Simulation summary

## MgGa2GeN4 (I-42m), gap: HSE06, wavelength: 589, thickness: 500
r2SCAN with independent particles and HSE06's gap, where absorption reaches 1 per μm results
photon energy at which the absorption coefficient reaches 1 μm⁻¹: 3.45 eV

## Ti16Sn8O47Se (Cm), gap: own, wavelength: 589, thickness: 500
r2SCAN with independent particles and r2SCANh's gap, where absorption reaches 1 per μm results
remark: 0.58 eV above the gap
photon energy at which the absorption coefficient reaches 1 μm⁻¹: 2.36 eV

## CsCuO (Cmcm), gap: HSE06, wavelength: 589, thickness: 500
r2SCAN with independent particles and HSE06's gap, where absorption reaches 1 per μm results
remark: by direct transitions alone, 0.07 eV above the indirect gap
photon energy at which the absorption coefficient reaches 1 μm⁻¹: 2.47 eV

## Li3LaP2 (P-3m1), gap: G0W0, wavelength: 589, thickness: 500
r2SCAN with independent particles and G0W0's gap, where absorption reaches 1 per μm results
remark: by direct transitions alone, 0.51 eV above the indirect gap
photon energy at which the absorption coefficient reaches 1 μm⁻¹: 1.55 eV

## Li23CuNb8O32 (Cm), gap: HSE06, wavelength: 589, thickness: 500
r2SCAN with independent particles and HSE06's gap, where absorption reaches 1 per μm results
photon energy at which the absorption coefficient reaches 1 μm⁻¹: 3.46 eV

## Ag3AsSe4 (Pmn2_1), gap: HSE06, wavelength: 589, thickness: 500
r2SCAN with independent particles and HSE06's gap, where absorption reaches 1 per μm results
remark: by direct transitions alone, 0.12 eV above the indirect gap
photon energy at which the absorption coefficient reaches 1 μm⁻¹: 1.05 eV

## LiTlTi4(PO4)6 (R-3), gap: HSE06, wavelength: 589, thickness: 500
r2SCAN with independent particles and HSE06's gap, where absorption reaches 1 per μm results
remark: by direct transitions alone, 0.05 eV above the indirect gap
photon energy at which the absorption coefficient reaches 1 μm⁻¹: 3.88 eV

## TlNdSe2 (R-3m), gap: HSE06, wavelength: 589, thickness: 500
r2SCAN with independent particles and HSE06's gap, where absorption reaches 1 per μm results
remark: by direct transitions alone, 0.83 eV above the indirect gap
photon energy at which the absorption coefficient reaches 1 μm⁻¹: 2.63 eV

## kanonaite (MnAlSiO5), gap: HSE06, wavelength: 589, thickness: 500
r2SCAN+U with independent particles and HSE06's gap, where absorption reaches 1 per μm results
remark: by direct transitions alone, 0.19 eV above the indirect gap
photon energy at which the absorption coefficient reaches 1 μm⁻¹: 4.07 eV

## inverse spinel zinc orthostannate (Imma), gap: HSE06, wavelength: 589, thickness: 500
r2SCAN with independent particles and HSE06's gap, where absorption reaches 1 per μm results
remark: 1.03 eV above the gap
photon energy at which the absorption coefficient reaches 1 μm⁻¹: 3.84 eV

## Rb3CuO2 (P2_1/c), gap: HSE06, wavelength: 589, thickness: 500
r2SCAN with independent particles and HSE06's gap, where absorption reaches 1 per μm results
remark: 0.57 eV above the gap
photon energy at which the absorption coefficient reaches 1 μm⁻¹: 3.63 eV

## barium hydride iodide (BaHI) (P4/nmm), gap: HSE06, wavelength: 589, thickness: 500
r2SCAN with independent particles and HSE06's gap, where absorption reaches 1 per μm results
remark: 0.90 eV above the gap
photon energy at which the absorption coefficient reaches 1 μm⁻¹: 4.55 eV

## MgSb2O6 (P42/mnm), gap: G0W0, wavelength: 589, thickness: 500
r2SCAN with independent particles and G0W0's gap, where absorption reaches 1 per μm results
remark: 0.76 eV above the gap
photon energy at which the absorption coefficient reaches 1 μm⁻¹: 4.62 eV

## Mg8Cd15SnS24 (P1), gap: own, wavelength: 589, thickness: 500
r2SCAN with independent particles and r2SCANh's gap, where absorption reaches 1 per μm results
remark: by direct transitions alone, 0.45 eV above the indirect gap
photon energy at which the absorption coefficient reaches 1 μm⁻¹: 2.21 eV

## ZrCuSiAs-type LaZnAsO (P4/nmm), gap: HSE06, wavelength: 589, thickness: 500
r2SCAN with independent particles and HSE06's gap, where absorption reaches 1 per μm results
remark: 1.20 eV above the gap
photon energy at which the absorption coefficient reaches 1 μm⁻¹: 2.55 eV

## Ba2Si5N8 (Pmn2_1), gap: HSE06, wavelength: 589, thickness: 500
r2SCAN with independent particles and HSE06's gap, where absorption reaches 1 per μm results
remark: 0.37 eV above the gap
photon energy at which the absorption coefficient reaches 1 μm⁻¹: 4.49 eV

## FeAlO(PO4) (P2_1/c), gap: HSE06, wavelength: 589, thickness: 500
r2SCAN+U with independent particles and HSE06's gap, where absorption reaches 1 per μm results
remark: 0.60 eV above the gap
photon energy at which the absorption coefficient reaches 1 μm⁻¹: 4.54 eV

## CsSrP (P4/nmm), gap: HSE06, wavelength: 589, thickness: 500
r2SCAN with independent particles and HSE06's gap, where absorption reaches 1 per μm results
remark: by direct transitions alone, 0.25 eV above the indirect gap
photon energy at which the absorption coefficient reaches 1 μm⁻¹: 2.13 eV

## K2Se2O7 (C2/c), gap: G0W0, wavelength: 589, thickness: 500
r2SCAN+rVV10 with independent particles and G0W0's gap, where absorption reaches 1 per μm results
remark: by direct transitions alone, 0.53 eV above the indirect gap
photon energy at which the absorption coefficient reaches 1 μm⁻¹: 7.55 eV

## Ag2Zn2Mo3O12 (P1), gap: HSE06, wavelength: 589, thickness: 500
r2SCAN+U with independent particles and HSE06's gap, where absorption reaches 1 per μm results
remark: by direct transitions alone, 0.26 eV above the indirect gap
photon energy at which the absorption coefficient reaches 1 μm⁻¹: 3.81 eV

## Nd2PdO4 (Cmce), gap: HSE06, wavelength: 589, thickness: 500
r2SCAN with independent particles and HSE06's gap, where absorption reaches 1 per μm results
remark: by direct transitions alone, 0.81 eV above the indirect gap
photon energy at which the absorption coefficient reaches 1 μm⁻¹: 2.34 eV

## Hf2TiO6 (Pbcn), gap: HSE06, wavelength: 589, thickness: 500
r2SCAN with independent particles and HSE06's gap, where absorption reaches 1 per μm results
remark: by direct transitions alone, 0.06 eV above the indirect gap
photon energy at which the absorption coefficient reaches 1 μm⁻¹: 5.18 eV

## RbBaTaS4 (Pnma), gap: HSE06, wavelength: 589, thickness: 500
r2SCAN with independent particles and HSE06's gap, where absorption reaches 1 per μm results
photon energy at which the absorption coefficient reaches 1 μm⁻¹: 3.46 eV

## Mn3Ge5Br16 (Cm), gap: HSE06, wavelength: 589, thickness: 500
r2SCAN with independent particles and HSE06's gap, where absorption reaches 1 per μm results
remark: by direct transitions alone, 0.20 eV above the indirect gap
photon energy at which the absorption coefficient reaches 1 μm⁻¹: 3.82 eV

## Ca3SbN (Pm-3m), gap: HSE06, wavelength: 589, thickness: 500
r2SCAN with independent particles and HSE06's gap, where absorption reaches 1 per μm results
photon energy at which the absorption coefficient reaches 1 μm⁻¹: 1.12 eV

## ScIn(BO3)2 (R-3), gap: HSE06, wavelength: 589, thickness: 500
r2SCAN with independent particles and HSE06's gap, where absorption reaches 1 per μm results
remark: by direct transitions alone, 0.33 eV above the indirect gap
photon energy at which the absorption coefficient reaches 1 μm⁻¹: 6.31 eV

## BaSr2O3 (P-3m1), gap: HSE06, wavelength: 589, thickness: 500
r2SCAN with independent particles and HSE06's gap, where absorption reaches 1 per μm results
photon energy at which the absorption coefficient reaches 1 μm⁻¹: 4.16 eV

## ordered CuGa0.5Al0.5Te2 (I-4), gap: HSE06, wavelength: 589, thickness: 500
r2SCAN+rVV10 with independent particles and HSE06's gap, where absorption reaches 1 per μm results
remark: by direct transitions alone, 0.19 eV above the indirect gap
photon energy at which the absorption coefficient reaches 1 μm⁻¹: 1.78 eV

## ZnGa2SiAs4 (I-42m), gap: HSE06, wavelength: 589, thickness: 500
r2SCAN with independent particles and HSE06's gap, where absorption reaches 1 per μm results
photon energy at which the absorption coefficient reaches 1 μm⁻¹: 1.78 eV

## chalcopyrite AGSe (I-42d), gap: HSE06, wavelength: 589, thickness: 500
r2SCAN with independent particles and HSE06's gap, where absorption reaches 1 per μm results
photon energy at which the absorption coefficient reaches 1 μm⁻¹: 1.54 eV

## Cs2SiS3 (C2/m), gap: HSE06, wavelength: 589, thickness: 500
r2SCAN with independent particles and HSE06's gap, where absorption reaches 1 per μm results
remark: 0.37 eV above the gap
photon energy at which the absorption coefficient reaches 1 μm⁻¹: 4.41 eV

## BaZn2P2 (Pnma), gap: HSE06, wavelength: 589, thickness: 500
r2SCAN with independent particles and HSE06's gap, where absorption reaches 1 per μm results
remark: 0.81 eV above the gap
photon energy at which the absorption coefficient reaches 1 μm⁻¹: 1.75 eV